[DFT-r2SCAN] Co5NbSc4 [P4/mmm, no. 123]: electrons per atom (filled shells, Sc 3d) = 2.0, band centre from the Fermi level (filled shells, Sc 3d) = -1.73 eV, electrons per atom (filled shells, Nb 4d) = 4.4, band centre from the Fermi level (filled shells, Nb 4d) = -2.78 eV, electrons per atom (filled shells, Co 3d) = 7.8, band centre from the Fermi level (filled shells, Co 3d) = -1.95 eV
[DFT-r2SCAN] Sr8AgZn2 [C2/m]: electrons per atom (filled shells, Ag 4d) = 9.9, band centre from the Fermi level (filled shells, Ag 4d) = -4.72 eV, electrons per atom (filled shells, Zn 3d) = 10, band centre from the Fermi level (filled shells, Zn 3d) = -7.11 eV
[DFT-r2SCAN] Fe4RuRh15 [P4/mmm]: electrons per atom (filled shells, Fe 3d) = 6.4, band centre from the Fermi level (filled shells, Fe 3d) = -3.69 eV, electrons per atom (filled shells, Ru 4d) = 7.1, band centre from the Fermi level (filled shells, Ru 4d) = -3.14 eV, electrons per atom (filled shells, Rh 4d) = 8.2, band centre from the Fermi level (filled shells, Rh 4d) = -2.96 eV
[DFT-r2SCAN] As2O8Rb3Y [P-3m1, no. 164]: electrons per atom (filled shells, Rb 4p) = 6.0, band centre from the valence band top (filled shells, Rb 4p) = -8.81 eV, electrons per atom (filled shells, Y 4d) = 1.2, band centre from the valence band top (filled shells, Y 4d) = -3.08 eV, electrons per atom (filled shells, As 4s) = 0.5, band centre from the valence band top (filled shells, As 4s) = -7.80 eV
[DFT-r2SCAN] HfRuSb [F-43m, no. 216]: electrons per atom (filled shells, Sb 5p) = 3.5, band centre from the Fermi level (filled shells, Sb 5p) = -3.37 eV
[DFT-r2SCAN] ordered TiFeRhIn0.5Ga0.5 [P-4m2, no. 115]: electrons per atom (filled shells, Ga 4p) = 2.6, band centre from the Fermi level (filled shells, Ga 4p) = -3.42 eV
[DFT-r2SCAN] BaAu4In6 [P-6m2]: electrons per atom (filled shells, In 5p) = 2.1, band centre from the Fermi level (filled shells, In 5p) = -3.65 eV
[DFT-r2SCAN] Ca2SiO4 [P21/m]: electrons per atom (filled shells, Si 3p) = 0.9, band centre from the valence band top (filled shells, Si 3p) = -3.75 eV, electrons per atom (filled shells, O 2p) = 5.3, band centre from the valence band top (filled shells, O 2p) = -2.22 eV
[DFT-r2SCAN] Ba5AuIn4 [P4/mmm]: electrons per atom (filled shells, Ba 5p) = 6.0, band centre from the Fermi level (filled shells, Ba 5p) = -14.09 eV, electrons per atom (filled shells, Au 5d) = 9.9, band centre from the Fermi level (filled shells, Au 5d) = -4.32 eV, electrons per atom (filled shells, In 5s) = 1.7, band centre from the Fermi level (filled shells, In 5s) = -5.01 eV
[DFT-r2SCAN] Ag2F7Zn2 [Fd-3m, no. 227]: electrons per atom (filled shells, Ag 4d) = 9.6, band centre from the Fermi level (filled shells, Ag 4d) = -1.73 eV, electrons per atom (filled shells, Zn 3d) = 10, band centre from the Fermi level (filled shells, Zn 3d) = -3.37 eV, electrons per atom (filled shells, F 2p) = 5.7, band centre from the Fermi level (filled shells, F 2p) = -3.54 eV
[DFT-r2SCAN] TmNiIn [P-62m]: electrons per atom (filled shells, Tm 5d) = 2.2, band centre from the Fermi level (filled shells, Tm 5d) = -2.20 eV, electrons per atom (filled shells, Ni 3d) = 8.9, band centre from the Fermi level (filled shells, Ni 3d) = -1.67 eV, electrons per atom (filled shells, In 5s) = 1.1, band centre from the Fermi level (filled shells, In 5s) = -6.01 eV
[DFT-r2SCAN] La5Ni2Zn [I4/mcm, no. 140]: electrons per atom (filled shells, Zn 3d) = 9.9, band centre from the Fermi level (filled shells, Zn 3d) = -7.03 eV
[r2SCAN+U] K2NiZr2F12·6H2O [P2_1/c, no. 14]: electrons per atom (filled shells, K 3p) = 6.0, band centre from the valence band top (filled shells, K 3p) = -10.50 eV, electrons per atom (filled shells, Ni 3d) = 8.2, band centre from the valence band top (filled shells, Ni 3d) = -1.62 eV, electrons per atom (filled shells, Zr 4d) = 1.5, band centre from the valence band top (filled shells, Zr 4d) = -4.06 eV
[DFT-r2SCAN] Mg5Pd6Sn [Cmmm]: electrons per atom (filled shells, Pd 4d) = 9.6, band centre from the Fermi level (filled shells, Pd 4d) = -3.30 eV, electrons per atom (filled shells, Sn 5s) = 1.4, band centre from the Fermi level (filled shells, Sn 5s) = -8.26 eV, electrons per atom (filled shells, Sn 5p) = 3.2, band centre from the Fermi level (filled shells, Sn 5p) = -3.72 eV
[r2SCAN+rVV10] AlBaBiSe4 [P2_1/m, no. 11]: electrons per atom (filled shells, Ba 5p) = 6.0, band centre from the valence band top (filled shells, Ba 5p) = -12.77 eV, electrons per atom (filled shells, Bi 6s) = 2.0, band centre from the valence band top (filled shells, Bi 6s) = -10.19 eV, electrons per atom (filled shells, Bi 6p) = 2.2, electrons per atom (filled shells, Al 3p) = 1.8
[DFT-r2SCAN] La5Ag2Au [I4/mcm]: electrons per atom (filled shells, La 5d) = 2.3, band centre from the Fermi level (filled shells, La 5d) = -1.33 eV, electrons per atom (filled shells, La 4f) = 0.1, band centre from the Fermi level (filled shells, La 4f) = -1.30 eV, electrons per atom (filled shells, Ag 4d) = 9.7, band centre from the Fermi level (filled shells, Ag 4d) = -5.22 eV
[DFT-r2SCAN] Be2K2O15Si6 [Cmc2_1, no. 36]: electrons per atom (filled shells, K 3p) = 6.0, band centre from the valence band top (filled shells, K 3p) = -11.05 eV, electrons per atom (filled shells, Si 3p) = 0.9, band centre from the valence band top (filled shells, Si 3p) = -4.78 eV, electrons per atom (filled shells, O 2p) = 5.2, band centre from the valence band top (filled shells, O 2p) = -2.89 eV
[r2SCAN+rVV10] C21H15NS2 [P-1]: electrons per atom (filled shells, C 2p) = 2.8, band centre from the valence band top (filled shells, C 2p) = -4.96 eV, electrons per atom (filled shells, H 1s) = 0.7, band centre from the valence band top (filled shells, H 1s) = -5.99 eV, electrons per atom (filled shells, N 2p) = 3.5, band centre from the valence band top (filled shells, N 2p) = -3.80 eV
[r2SCAN+rVV10] K5Ti2S6 [C2/c]: electrons per atom (filled shells, K 3p) = 6.0, band centre from the valence band top (filled shells, K 3p) = -14.10 eV, electrons per atom (filled shells, Ti 3d) = 2.7, band centre from the valence band top (filled shells, Ti 3d) = -2.70 eV, electrons per atom (filled shells, S 3p) = 5.0, band centre from the valence band top (filled shells, S 3p) = -2.66 eV
[DFT-r2SCAN] As2NbO8Tl [P-3m1, no. 164]: electrons per atom (filled shells, As 4s) = 0.5, band centre from the valence band top (filled shells, As 4s) = -8.85 eV, electrons per atom (filled shells, As 4p) = 1.2, band centre from the valence band top (filled shells, As 4p) = -4.92 eV, electrons per atom (filled shells, O 2p) = 4.9, band centre from the valence band top (filled shells, O 2p) = -2.65 eV
[DFT-r2SCAN] Al4La3Rh2 [C2/m, no. 12]: electrons per atom (filled shells, Al 3p) = 2.0, band centre from the Fermi level (filled shells, Al 3p) = -2.20 eV
[DFT-r2SCAN] Co2GaHf2 [Immm, no. 71]: electrons per atom (filled shells, Hf 5d) = 3.1, band centre from the Fermi level (filled shells, Hf 5d) = -2.47 eV, electrons per atom (filled shells, Co 3d) = 7.8, band centre from the Fermi level (filled shells, Co 3d) = -2.33 eV, electrons per atom (filled shells, Ga 4s) = 1.2, band centre from the Fermi level (filled shells, Ga 4s) = -7.44 eV
[DFT-r2SCAN] BiGePd [C2/m, no. 12]: electrons per atom (filled shells, Bi 6s) = 1.8, band centre from the Fermi level (filled shells, Bi 6s) = -10.93 eV, electrons per atom (filled shells, Bi 6p) = 3.0, band centre from the Fermi level (filled shells, Bi 6p) = -3.04 eV
[DFT-r2SCAN] HfRh4ScSi2 [Amm2, no. 38]: electrons per atom (filled shells, Si 3p) = 2.8, band centre from the Fermi level (filled shells, Si 3p) = -4.34 eV
[DFT-r2SCAN] Li2Sn(OH)6·2H2O [P2_1/c, no. 14]: electrons per atom (filled shells, H 1s) = 0.3, band centre from the valence band top (filled shells, H 1s) = -5.38 eV
[DFT-r2SCAN] Ag2Y3Zn2 [C2/m, no. 12]: electrons per atom (filled shells, Y 4d) = 2.3, band centre from the Fermi level (filled shells, Y 4d) = -1.73 eV, electrons per atom (filled shells, Ag 4d) = 9.7, band centre from the Fermi level (filled shells, Ag 4d) = -5.16 eV, electrons per atom (filled shells, Zn 3d) = 9.9, band centre from the Fermi level (filled shells, Zn 3d) = -7.40 eV
[DFT-r2SCAN] SrMg2In6 [Immm]: electrons per atom (filled shells, In 5s) = 1.2, band centre from the Fermi level (filled shells, In 5s) = -5.92 eV, electrons per atom (filled shells, In 5p) = 2.5, band centre from the Fermi level (filled shells, In 5p) = -2.66 eV
[r2SCAN+rVV10] CrInTe3 [P2_1/m, no. 11]: electrons per atom (filled shells, In 5s) = 1.2, band centre from the Fermi level (filled shells, In 5s) = -5.88 eV, electrons per atom (filled shells, In 5p) = 1.7, electrons per atom (filled shells, Cr 3d) = 4.8, band centre from the Fermi level (filled shells, Cr 3d) = -2.23 eV, electrons per atom (filled shells, Te 5s) = 1.8
[DFT-r2SCAN] AlAu4Ca [Cmcm, no. 63]: electrons per atom (filled shells, Au 5d) = 9.7, band centre from the Fermi level (filled shells, Au 5d) = -4.77 eV, electrons per atom (filled shells, Al 3p) = 2.5, band centre from the Fermi level (filled shells, Al 3p) = -3.91 eV
[DFT-r2SCAN] AsCu2O5 [Pc, no. 7]: electrons per atom (filled shells, Cu 3d) = 9.1, band centre from the valence band top (filled shells, Cu 3d) = -2.81 eV, electrons per atom (filled shells, As 4s) = 0.5, band centre from the valence band top (filled shells, As 4s) = -9.78 eV, electrons per atom (filled shells, As 4p) = 1.2, band centre from the valence band top (filled shells, As 4p) = -5.90 eV
[DFT-r2SCAN] La3IrPt2Ga3 [P-62m]: electrons per atom (filled shells, Pt 5d) = 8.9, band centre from the Fermi level (filled shells, Pt 5d) = -3.47 eV, electrons per atom (filled shells, Ga 4s) = 1.2, band centre from the Fermi level (filled shells, Ga 4s) = -6.27 eV, electrons per atom (filled shells, Ga 4p) = 2.1, band centre from the Fermi level (filled shells, Ga 4p) = -2.77 eV
[r2SCAN+rVV10] Pd2Rh2Sb4Sr3 [P-3m1, no. 164]: electrons per atom (filled shells, Sb 5p) = 3.9, band centre from the Fermi level (filled shells, Sb 5p) = -2.73 eV